GaYO$_{3}$ [R32] by PBE => lowest Γ-point phonon frequency excluding acoustic modes (imaginary reported as negative) 121.6 1/cm
GaInPAs [P3m1] by PET-MAD-S 1.6 (machine-learned potential) => lowest Γ-point phonon frequency excluding acoustic modes (imaginary reported as negative) 59.66 1/cm
W2ReO9 [Cmmm] by PET-OMat-S (machine-learned potential) => lowest Γ-point phonon frequency excluding acoustic modes (imaginary reported as negative) 29.57 1/cm
Hf2Pb3C3Sn2 [R3m] by SevenNet-l3i5 (machine-learned potential) => lowest Γ-point phonon frequency excluding acoustic modes (imaginary reported as negative) -46.01 1/cm
double perovskite NbScBa$_{2}$O$_{6}$ by SevenNet-0+D3(BJ) (machine-learned potential) => lowest Γ-point phonon frequency excluding acoustic modes (imaginary reported as negative) 89.74 1/cm
NbCaO$_{3}$ [Pm-3m], at a pressure of 20 GPa by PET-MAD-S 1.6 (machine-learned potential) => lowest Γ-point phonon frequency excluding acoustic modes (imaginary reported as negative) -61.44 1/cm
GaIn$_{2}$P$_{3}$ [I-4m2], (001) plane strained biaxially by -3% by SevenNet-0 (machine-learned potential) => lowest Γ-point phonon frequency excluding acoustic modes (imaginary reported as negative) 58.09 1/cm
MgZnSe2 [R3m], -1.5% uniaxial strain along [0001] by PBEsol => lowest Γ-point phonon frequency excluding acoustic modes (imaginary reported as negative) 51.43 1/cm
TaHfC$_{2}$ [R3m] by PET-OMAD-S (machine-learned potential) => lowest Γ-point phonon frequency excluding acoustic modes (imaginary reported as negative) 90.86 1/cm
PtVTi$_{2}$ [Fm-3m] by PET-OMat-S (machine-learned potential) => lowest Γ-point phonon frequency excluding acoustic modes (imaginary reported as negative) 180.6 1/cm
Zn$_{3}$SSe$_{2}$ [I-4m2] by r2SCAN => lowest Γ-point phonon frequency excluding acoustic modes (imaginary reported as negative) 67.89 1/cm
SnSi4C5 [P3m1] by PET-OMAD-S (machine-learned potential) => lowest Γ-point phonon frequency excluding acoustic modes (imaginary reported as negative) 99.51 1/cm
Mg2Cl3Br [P3m1] by PET-OMat-S+D3(BJ) (machine-learned potential) => lowest Γ-point phonon frequency excluding acoustic modes (imaginary reported as negative) 31.79 1/cm
InGaAlP3 [P3m1], +1% biaxial strain in the (0001) plane by PBEsol => lowest Γ-point phonon frequency excluding acoustic modes (imaginary reported as negative) 57.65 1/cm
InTe [Pnnm] by PET-MAD-S 1.6 (machine-learned potential) (remark: doubtful: it relaxed to a cell whose proportions differ from the given one's by over 8%) => lowest Γ-point phonon frequency excluding acoustic modes (imaginary reported as negative) 35.70 1/cm
PtS2 [P-3m1] by r2SCAN+D3(BJ)-ATM (remark: doubtful: it relaxed to a cell whose proportions differ from the given one's by over 8%) => lowest Γ-point phonon frequency excluding acoustic modes (imaginary reported as negative) 305.0 1/cm